Simulation summary

compound  theory  remark  reaction energy (each species adsorbed separately) [eV]
splitting of CH3C(C)CCH* into co-products CH3CC* and CHC* on the (0001) face of ruthenium  optB88-vdW//rev-vdW-DF2  not checked against measurements  0.12